Computed values

compound & case & functional & remark & defect-induced gain in Bader electrons of the electrode & QTAIM atomic charge of Ti [e] \\
\hline
Ti-substituted Hf site in an a-HfO$_2$ stack with TiN(001) electrodes on both sides and 5.2 more O per square nanometre & d = 2.6 Å from the electrode's outermost plane, interface 1, 1 N + 7 O coordination, 8.6×10¹³ cm^-2 & HSE06 & one site in one model & -0.02 & 2.40 \\